Calculated properties

## trigonal yttrium oxide fluoride, Ni on the Y site (Ni<sub>Y</sub>)
DD-RSH-CAM results
distance from the Ni atom to its nearest neighbour, F (charge +2): 1.99 Å
displacement of the Ni atom from the lattice site (charge +2): 0.63 Å
distance from the Ni atom to its nearest neighbour, O (charge 0): 1.86 Å
displacement of the Ni atom from the lattice site (charge 0): 0.66 Å
distance from the Ni atom to its nearest neighbour, O (charge -1): 2.00 Å
displacement of the Ni atom from the lattice site (charge -1): 0.48 Å